- Br-loss channel forming CH2Cl⁻ in DEA to gaseous CH2ClBr: PBE0-D3(BJ)//ωB97X-D3(BJ) (remark: not checked against measurements) thermochemical threshold at 0 K 2.20 eV
- InMe3 adsorbed on chlorinated rutile TiO2(110), with 2.6 terminal Cl and 2.6 bridging Cl per nm², coverage 0.87 per nm², intact: r²SCAN+rVV10 (remark: not checked against measurements; partly dissociated, with a bond stretched by over 18%; depends on the slab's thickness; at best metastable, as a reacted form is lower in r2SCAN+rVV10) energy of adsorption, negative when adsorption is favorable -1.35 eV
- gaseous NFCl2, name: dichlorofluoroamine: CCSD(T)//ωB97X-D3(BJ) IP_vert 11.20 eV
- Ru(0001) with 8.9×10¹⁴ F/cm² on its terrace, etch step *RuF3 + *F → RuF4(g) (the Ru is an adatom, and takes F from the terrace), cell area 1.01 nm²: RPBE//r²SCAN+rVV10 (remark: not checked against measurements; the open-shell product is less sure) reaction energy with the separated products as the final state 0.84 eV